First-principles data

crystal; space group; system; functional; remark; result
bare (001) surface of C54-TiSi2; -; "surface Ti atom (bonded to 8 Si, and to F of the adsorbate; level with the adsorbate-free surface's top heavy atom) beside intact adsorbed octafluorocyclobutane, coverage 0.64 per nm²"; RPBE ΔSCF on r2SCAN+rVV10 geometries; "its lab check passed, but had no case like this; the thin slab distorts; the surface is metastable, as it has a lower form; at best metastable, as a reacted form is lower"; Ti 2p3/2 CLS relative to the substrate component 0.45 eV
diamond cubic Si; Fd-3m; Al on Si's site next to interstitial C, net spin 0 μB at charge +1 and 1 μB at charge 0, in a metastable form at charge 0; DD-r2SCAN; "it has rearranged away from the named sites; the same atoms are lower as another defect"; "mass-weighted displacement ΔQ between charge states +1 and 0 0.78 amu^½ Å; maximum ionic displacement between the +1 and 0 charge states 0.05 angstrom"